Simulation summary

optB88-vdW//r2SCAN+rVV10 run on amorphous Si3N4 with 4.3 NH2 and 4.3 NH per nm², reaction N-H* + Mo(NMe2)4 → N-Mo(NMe2)3* + HNMe2 (Mo(NMe2)4 = tetrakis(dimethylamido)molybdenum), 1.16 nm² cell (remark: r2SCAN+rVV10 missed its lab check on barriers; its edge-sharing tetrahedra may be unusually reactive; one patch of a glass that a learned potential made; the slab has a lower form) finished: ΔETS (vs. separated reactants) = -0.28 eV